Simulation summary

Formula	Symmetry	Case	Method	Remark	Surface formation energy [J/m^2]
GdRuGa3	Pm-3m	(100) surface	r²SCAN+rVV10	-	1.69
CaTi2O4(110) surface	No. 63	-	DFT (r2SCAN)	-	1.37
Co4Be3B(100) surface	No. 123	-	DFT (PBEsol)	-	3.09
SrY2F8(021) surface	No. 12	-	DFT (r2SCAN)	-	0.65
ErRh2Si2(104) surface	No. 139	-	DFT (r2SCAN)	-	1.83
Ba5AlI4(110) surface	No. 87	-	DFT (r2SCAN)	-	0.21
Ta2Ni3S8(010) surface	No. 55	ISPIN = 1	DFT (r2SCAN)	-	0.28
HfRuGa(11-21) surface	No. 189	-	DFT (r2SCAN)	-	2.10
rocksalt SnSb(110) surface	-	-	DFT (r2SCAN)	-	0.51
MnP-type PtGe(210) surface	No. 62	-	DFT (r2SCAN)	-	1.07
Mn6FeCo(101) surface	No. 123	-	DFT (r2SCAN)	-	2.14
Zn2Sn2SbAs3	C2	(100) surface	r²SCAN+rVV10	-	0.78
Ti2WPd	Fm-3m	(221) surface	DFT (r2SCAN)	-	2.59
Sb2O2Se	I4/mmm	(110) surface	DFT (r2SCAN)	perhaps lowered by a distortion	0.00
Zn2TeSe	P-4m2	(110) surface	DFT (r2SCAN)	-	0.46
Hf2NbSi2	P4/mbm	(210) surface	DFT (r2SCAN)	-	2.59
Ag2HgSnTeS3(001) surface	No. 8	-	r²SCAN+rVV10	-	0.37
In3VO6(21-34) surface	No. 148	-	DFT (r2SCAN)	-	1.07
LaAgMg2F8	I4/mmm	(213) surface	DFT (r2SCAN)	-	0.16
Zn4TeSe2S	R3m	(11-23) surface	DFT (r2SCAN)	-	0.46
AgGaTeS(010) surface	No. 9	-	r²SCAN+rVV10	-	0.44
AuCu3-type YTl3(110) surface	No. 221	-	DFT (r2SCAN)	-	0.67
ScPtAl(11-24) surface	No. 194	-	DFT (r2SCAN)	-	1.43
SrCaYBiO6(1-12) surface	No. 2	-	DFT (r2SCAN)	-	1.18